DFT results

Mg5 O36 Sn1 V12 [No. 12] was studied in r2SCAN meta-GGA, where its heat of formation equals -2.59 eV/atom.
Pd30Zn4As [C2/m] was studied in r2SCAN meta-GGA, where its heat of formation equals -0.19 eV/atom.
Ba3 Ge1 O5 [No. 140] was studied in HSE06 hybrid DFT, where its heat of formation equals -2.55 eV/atom.
Al23 B48 Lu1 [No. 166] was studied in r2SCAN meta-GGA, where its heat of formation equals -0.07 eV/atom.
Within r2SCAN+rVV10, Al1 Se2 Y4 [No. 63] is found to have a heat of formation of -1.29 eV/atom.
Mg3HgB6O13 [Cmc21] was studied in r2SCAN meta-GGA, where its heat of formation equals -2.53 eV/atom.
Al6 Lu5 O18 Sc1 [No. 26] was studied in r2SCAN meta-GGA, where its heat of formation equals -3.60 eV/atom.
Cd2 Ga2 S5 [No. 5] was studied in r2SCAN meta-GGA, where its heat of formation equals -0.82 eV/atom.